Simulation summary

Compound  Space group  System  Method  Remark  Result  expt.
GdZrNi2As2  P63/mmc, hexagonal  -  DFT-r2SCAN  the magnetic order is undecided  magnetization M 0.00 μ_B/atom  -
Tm2TeO6  P42/mnm, tetragonal  -  DFT-HSE06  4f levels left out  theoretical minimum direct energy gap 4.80 eV  -
Ba7SrRu16O48  P-31m, trigonal  -  DFT-r2SCAN  -  maximum local magnetic moment 1.38 Bohr magnetons; magnetization 0.00 T  -
Sc2HfN3  Immm, orthorhombic  -  DFT-r2SCAN  -  theoretical E_gap 0.00 eV  -
K2NiF4-type Ba2SnO4  -  -  DFT-r2SCAN  -  B0 110 GPa  -
CaZrPd2  Fm-3m  elements: metals  DFT-r2SCAN  -  E_form of the lowest-energy stoichiometric antisite pair -1.25 eV  -
Hg12Cd11BeO24  C2/m, monoclinic  (33-2) facet  DFT-r2SCAN  -  ionization energy 5.38 eV  -
La2MgO2Se2  P-4m2, tetragonal  -  DFT-r2SCAN  -  V/N 21.9 Å^3/atom  -
wolframite-type MgWO4  -  -  r2SCAN+U  -  heat of formation -2.60 eV/atom  formation enthalpy -366.3 kcal/mol, or -2.647 eV/atom (298 K)
Cu2CdIn2Se5  Cm  -  r2SCAN+rVV10  -  shear modulus 20 GPa; elastic modulus 55 GPa  -
MnGeTe3  R-3, rhombohedral  -  r2SCAN+rVV10  -  heat of formation -0.27 eV/atom  -
Cs2Gd2Sb2Se9  C2/m, monoclinic  -  DFT-HSE06  -  theoretical E_gap 1.57 eV  -